According to PBEsol on r²SCAN geometries, Y on W's site in amorphous W64B20N16 (mean over sites) (remark: not checked against measurements; a learned potential made the glass; only 2 sites gave a value; sites were chosen for an easy hop of the host's atom) has an Eb(solute–V_W), neighbouring pair, positive for attraction of 0.92 eV.
At the PBEsol on r²SCAN geometries level, Li_W substitutional defect in amorphous W50Si20N30 (site-averaged) (remark: not checked against measurements; a learned potential made the glass; only 2 sites gave a value; sites were chosen for an easy hop of the host's atom) shows an Eb(solute–V_W), neighbouring pair, positive for attraction of 0.19 eV.
At the DFT (r2SCAN) level, Au_W substitutional defect in amorphous Ta40W35Si25 (site-averaged) (remark: not checked against measurements; a learned potential made the glass; only 1 site gave a value; sites were chosen for an easy hop of the host's atom) shows an Eb(solute–V_W), neighbouring pair, positive for attraction of 0.30 eV, an Em (hop into adjacent W vacancy) of 2.24 eV and an activation energy offset from tungsten self-diffusion by vacancy hopping (migration energy difference minus vacancy binding energy) of -0.83 eV.
At the DFT (r2SCAN) level, Hf_W substitutional defect in amorphous W64B20N16 (site-averaged) (remark: not checked against measurements; a learned potential made the glass; some hops differ from the host atom's; sites were chosen for an easy hop of the host's atom) shows an Eb(solute–V_W), neighbouring pair, positive for attraction of 0.93 eV.